compound & system & theory & remark & core-level C 1s binding energy (from the vacuum level of the adsorbate-free surface, calibrated to one measured line) [eV] \\
\hline
hydroxylated α-Al2O3(1-102) surface with 4.1 terminal and 4.1 bridging OH groups per nm² & C atom (bonded to 2 O and C, and to O of the surface) of intact adsorbed acetic acid, 0.82 nm⁻² coverage & HSE06 ΔSCF on r2SCAN+rVV10 geometries & a bond of the surface opens & 294.78 \\
bare amorphous HfO2 & C atom (in C5H7O2; bonded to O and 2 C; one of 2 alike) of reacted acetylacetone (enol) (split into C5H7O2 (on Hf) and H (on O)), coverage 0.84 per nm² & PBEsol ΔSCF on r2SCAN+rVV10 geometries & its lab check passed, but had no case like this; one small patch, and a learned potential made the glass; other products may be lower; less sure, as electrons probably drifted into a level that the hole pulls down & 292.94 \\
(101) face of alpha-cristobalite SiO2 carrying 4.9 hydroxyls per square nanometre as single silanols & C atom (in C8H21HfN2S; bonded to 3 H and C; one of 4 alike) of the adsorbed product of the step O-Hf(NEt2)3* + H2S → O-Hf(NEt2)2(SH)* + HNEt2 (earlier: Hf(NEt2)4 binds at O-H and loses NEt2 as HNEt2), 0.61 nm⁻² coverage & PBEsol ΔSCF on r2SCAN+rVV10 geometries & its lab check passed, but had no case like this; the product may have lower forms & 289.86 \\
bare monoclinic ZrO2(-111) & C atom (in C2H6ClSi; bonded to 3 H and Si; one of 2 alike) of reacted SiMe2Cl2 (split into C2H6ClSi (on O and Zr) and Cl (on Zr)), coverage 0.75 per nm² & HSE06 ΔSCF on r2SCAN+rVV10 geometries & its lab check passed, but had no case like this; other products may be lower & 289.65 \\